Task: estimate the r²SCAN+rVV10 with HSE06 band edges result for cubic GaP(110)/hexagonal Na₃Sb(101̄0).
Answer: hole barrier from the film into the substrate -0.860 eV and electron barrier from the substrate into the film 0.465 eV

Q: What does r²SCAN+rVV10 give for Fm-3m MgO(100) on P4/nmm CaHI(001)?
A: The work of interfacial separation is 0.256 J/m2, the shortest nearest-neighbor distance across the interface is 3.36 angstrom and the interfacial dipole is -0.193 eV.